Simulation summary

AlCo3Sc2 (space group R-3m); r2SCAN meta-GGA; length of lattice vector a 5.042 Å; lattice parameter c 11.41 Å
Al2AgTi (space group P4/mmm), neutral titanium-site vacancy, 32-site supercell; DFT (PBEsol); mean density of states in a window of roughly ±0.4 eV centred on EF 0.504 states/eV per atom
Cu2SiSSe2 (space group Cmc21), (100) surface, 5.7 Å film; MS-PBEl; conduction band minimum below the vacuum level 3.42 eV
Sc2BiSbO8 (space group Immm); DFT (PBEsol); average volume per atom 12.3 Å^3/atom
InGaSe2 (space group P-6m2), Br substituting for Se (site 2 of 4), 1 in 24; r2SCAN+D3(BJ) (remark: doubtful); energy of substitution 1.08 eV
GaCuY2 (110) (space group Fm-3m), 7.4 Å thin film; DFT (PBEsol); work function 3.69 eV
Sr2CuSi (space group R3m), (11-20) surface, 8.3 Å film; r2SCAN+SOC; mean density of states in a window of roughly ±0.2 eV centred on EF 0.666 states/eV per atom
Pt4ThLaSi4 (space group C2/m), neutral platinum antisite on the silicon site (site 2 of 2), 30-site supercell; r2SCAN meta-GGA; average outward displacement of the defect's nearest neighbors 0.195 Å; maximum host-atom displacement 0.244 Å
Sc5ZrN6 (space group C2/m), (010) surface, 4.8 Å film; MACE-MPA-0 (machine-learned potential); specific surface energy 2.68 J/m²
Ni5V3 (space group Pbam); BEEF-vdW; mean density of states in a window of roughly ±0.4 eV centred on EF 1.070 states/eV per atom
V3Ti (101) (space group P4/nmm), 8.7 Å thin film; vdW-DF-C09; work function 3.17 eV
Co8Cu (space group I4/mmm), neutral Cu-on-Co antisite (next to 10 Co and 2 Cu), 27-atom cell, Cu-rich; MACE-MPA-0 (machine-learned potential); energy of formation 0.37 eV
Ni4Pd, thin (100)-oriented layer, approximately 7 Å thick, {211} in cubic notation, with iron replacing the outermost nickel; PBEsol+SOC; work function 4.44 eV
ZrSiO4 (space group I41/amd), Li substituting for Zr, 1 in 6; DFT-LDA; total spin moment per cell 2.993 μ_B; maximum local spin moment 0.244 μ_B
ordered Cs0.375Na0.625Te (space group Cm); PET-OMat-S+D3(BJ) (machine-learned potential) (remark: doubtful: the cell and its end members may not have kept one structure); NaTe–CsTe mixing energy (Pbam endmembers as reference) 63.74 meV per atom
HfZrVS6 (space group Cm), sheet, 2 layers; HSEsol (remark: doubtful); conduction band minimum below the vacuum level 5.85 eV